B3LYP-D4/C-PCM with no outer waters gives the [Cr(C$_{2}$H$_{3}$N$_{3}$)$_{2}$(H$_{2}$O)$_{4}$]3+ cation in aqueous media (octahedral, quartet, ligand bound by 2 ring N, protonated at ring N ×2; ligand, in any protonation state: 1,2,4-triazole) a bond length from Cr to the ligand's ring N of 2.026 Å, a shortest bond length from Cr to water of 1.996 Å and a longest bond length from Cr to water of 2.024 Å.